Simulation summary

## Ge₂Ni₃ in No. 13, As(Ge) defect (6-fold site), site fraction 1/12
HSE06 hybrid DFT results
electronic density of states near the Fermi level (within about 0.4 eV): 0.327 states/eV per atom

## Mn3Ni in I4/mmm, Mo substituting for Mn (site 1 of 2), 1 in 24
GGA-PBEsol results
remark: doubtful
electronic density of states near the Fermi level (within about 0.4 eV): 1.172 states/eV per atom
spin polarization P close to the Fermi level: 20.81 %
total spin magnetic moment of the cell: 10.93 Bohr magnetons
maximum atom-resolved spin moment: 1.498 Bohr magnetons

## InLaZn in No. 186, Cd(Zn) defect, site fraction 1/8
HSE06 hybrid DFT results
electronic density of states near the Fermi level (within about 0.4 eV): 0.187 states/eV per atom

## CoHfIn₅ in No. 123, Al(In) defect (12-fold site), site fraction 1/20
DFT-LDA results
electronic density of states near the Fermi level (within about 0.4 eV): 0.495 states/eV per atom

## Au₂CuTi in No. 123
r²SCAN+D3(BJ) results
electronic density of states near the Fermi level (within about 0.4 eV): 0.509 states/eV per atom
spin polarization P close to the Fermi level: 25.86 %
maximum atom-resolved spin moment: 0.749 Bohr magnetons

## enargite-type Cu₃S₄Sb, Na(Sb) defect, site fraction 1/4
r2SCAN meta-GGA results
electronic density of states near the Fermi level (within about 0.4 eV): 0.488 states/eV per atom

## Al₄Pt₃Rh in No. 146, Pd(Pt) defect, site fraction 1/12
optB88-vdW results
electronic density of states near the Fermi level (within about 0.4 eV): 0.403 states/eV per atom

## Co₃FeMnNi₃ in No. 47, Mg(Mn) defect, site fraction 1/4
GGA-PBEsol results
electronic density of states near the Fermi level (within about 0.4 eV): 1.225 states/eV per atom
spin polarization P close to the Fermi level: -12.96 %
total spin magnetic moment of the cell: 39.26 Bohr magnetons
maximum atom-resolved spin moment: 2.689 Bohr magnetons

## AsS₅Zr₄ in No. 12
optB86b-vdW results
electronic density of states near the Fermi level (within about 0.4 eV): 0.439 states/eV per atom

## K3Mn2O8 in R-3m
DFT-LDA results
electronic density of states near the Fermi level (within about 0.4 eV): 0.467 states/eV per atom
spin polarization P close to the Fermi level: 55.06 %
maximum atom-resolved spin moment: 0.418 Bohr magnetons

## AsNb₂Ta in No. 82
GGA-PBEsol results
electronic density of states near the Fermi level (within about 0.4 eV): 0.680 states/eV per atom
shear modulus (VRH average): 77.96 GPa
Young's modulus E in the Hill approximation: 207.7 GPa
elastic stiffness c11: 283.9 GPa
elastic stiffness c12: 177.4 GPa
elastic stiffness c13: 151.3 GPa

## Cr₂MnV in No. 216
MS-B86bl results
remark: doubtful
electronic density of states near the Fermi level (within about 0.4 eV): 0.353 states/eV per atom
spin polarization P close to the Fermi level: 25.71 %
maximum atom-resolved spin moment: 2.666 Bohr magnetons

## La3Y2Se6 in C2/m
r²SCAN+SOC results
electronic density of states near the Fermi level (within about 0.4 eV): 0.329 states/eV per atom

## B₂NiRh₃ in No. 12
N12 results
electronic density of states near the Fermi level (within about 0.4 eV): 0.641 states/eV per atom

## Se₄Ti₃ in No. 176, Ge(Ti) defect, site fraction 1/12
GFN1-xTB (tight binding) results
electronic density of states near the Fermi level (within about 0.4 eV): 2.667 states/eV per atom

## Hf3TaC2N2 in Cmmm
GGA-PBEsol results
electronic density of states near the Fermi level (within about 0.4 eV): 0.277 states/eV per atom